Simulation summary

We ran r2SCAN meta-GGA on (AsClF2)(AsCl2F) [P1, No. 1] and found that its calculated least direct gap is 4.97 eV.
When Li2MnCl4 (lithium manganese chloride) [Cmmm, No. 65] is calculated with r2SCAN+rVV10, the calculated least direct gap is 3.47 eV.
When Ba2MnPoO6 [Fm-3m] is calculated with r2SCAN+U, the calculated least direct gap is 0.61 eV.
When sodium cyanide (NaCN) [Imm2, No. 44] is calculated with r2SCAN meta-GGA, the calculated least direct gap is 5.94 eV.
When CoTcCl6 (cobalt technetium chloride) [R3, No. 146] is calculated with r2SCAN+U+rVV10, the calculated least direct gap is 1.76 eV.
We ran HSE06 hybrid DFT on lead zinc tungstate (Pb2ZnWO6) [R3, No. 146] and found that its calculated least direct gap is 3.97 eV.
When samarium orthochromite (SmCrO3) [Imma, No. 74] is calculated with GGA-PBE (remark: 4f levels left out), the calculated least direct gap is 1.53 eV.
We ran r2SCAN meta-GGA on thorium oxide difluoride (ThOF2) [C2/m, No. 12] and found that its calculated least direct gap is 5.51 eV.